Calculated properties

carbon replacing nitrogen at the HfN(111)-on-GaN(0001) interface, areal density 2.85 × 10¹⁴ cm⁻²
functional: HSE06
remark: a lone dopant may differ; an idealized interface; the same calculation in r2SCAN failed its lab check on Si and Ge
energy for N-site substitution in the GaN interior with respect to the main interfacial site: 2.28 eV
energy of the N-site substitutional defect in the fourth atomic layer on the GaN side, relative to the primary interface site: 1.77 eV
energy on the N site in the third HfN atomic layer relative to the main interface site: 0.00 eV
energy for N-site substitution in the HfN interior with respect to the main interfacial site: -0.32 eV